Simulation summary

When a single interstitial Ge atom in a-AlN (q = 0, mean over supercells) is calculated with DD-PBE0 on r2SCAN geometries (remark: not checked against measurements; a learned potential made the glass; a lower path may be missing), the migration barrier over 10 Å from the lowest-energy site is 4.36 eV. We ran DFT-r2SCAN on an added rhodium atom in amorphous silicon oxycarbide with 9% C and no H (q = +1, mean over supercells) (remark: not checked against measurements; the glass is a bond-switching model; an electronic state is unsure) and found that its migration barrier over 10 Å from the lowest-energy site is 1.96 eV. We ran r2SCAN+rVV10 on r2SCAN geometries on a single interstitial Ir atom in a-GeS₂ (q = +1, mean over supercells) (remark: not checked against measurements; a learned potential made the glass; the guest binds to a flaw of the glass in some cells; a lower path may be missing) and found that its migration barrier over 10 Å from the lowest-energy site is 2.87 eV. We ran DFT-r2SCAN on an extra Ru atom in amorphous MgAl2O4 (charge +1, mean over cells) (remark: not checked against measurements; a learned potential made the glass; a lower path may be missing) and found that its migration barrier over 10 Å from the lowest-energy site is 2.21 eV. We ran HSE06 on r2SCAN geometries on an extra Ag atom in hydrogenated amorphous silicon nitride (SiN:H) with 20% H (charge 0, mean over cells) (remark: not checked against measurements; the glass is a bond-switching model; charge or spin leaves the guest in some cells; the glass settles at the lowest site, which raises the barrier) and found that its migration barrier over 10 Å from the lowest-energy site is 1.79 eV. We ran PBEsol on r2SCAN geometries on atomic Ir incorporated interstitially in silicon-rich a-SiN:H ([H] = 13 at.%) (q = 0, mean over supercells) (remark: not checked against measurements; the glass is a bond-switching model; a lower path may be missing) and found that its migration barrier over 10 Å from the lowest-energy site is 3.92 eV. We ran PBEsol on r2SCAN geometries on an additional Ni atom in BPSG containing three B and two P atoms for every 14 Si atoms (q = +1, mean over supercells) (remark: not checked against measurements; the glass is a bond-switching model) and found that its migration barrier over 10 Å from the lowest-energy site is 1.55 eV. When one Ta interstitial in carbon-doped oxide (SiCOH) with one in four bridges being CH₂ (q = +1, mean over supercells) is calculated with HSE06 on r2SCAN geometries (remark: not checked against measurements; the glass is a bond-switching model; charge or spin leaves the guest in some cells; an electronic state is unsure; a saddle is unconfirmed; a lower path may be missing), the migration barrier over 10 Å from the lowest-energy site is 4.93 eV. We ran PBEsol on r2SCAN geometries on an additional W atom in phosphosilicate glass (PSG) containing one P atom for every eight Si atoms (q = 0, mean over supercells) (remark: not checked against measurements; the glass is a bond-switching model; a lower path may be missing) and found that its migration barrier over 10 Å from the lowest-energy site is 4.33 eV. We ran PBEsol on r2SCAN geometries on an extra Ni atom in amorphous LaAlO3 (charge 0, mean over cells) (remark: not checked against measurements; a learned potential made the glass) and found that its migration barrier over 10 Å from the lowest-energy site is 1.71 eV. We ran DFT-r2SCAN on an extra Ni atom in amorphous SiOₓ with x = 1.75 (charge 0, mean over cells) (remark: not checked against measurements; the glass is a bond-switching model) and found that its migration barrier over 10 Å from the lowest-energy site is 2.48 eV. When an Ca-atom interstitial in amorphous SiCN:H film material with hydrogen concentration of 21 at.% (q = 0, mean over supercells) is calculated with DFT-r2SCAN (remark: not checked against measurements; the glass is a bond-switching model; the guest binds to a flaw of the glass in some cells; may be too low, as a lower state was found), the migration barrier over 10 Å from the lowest-energy site is 3.20 eV.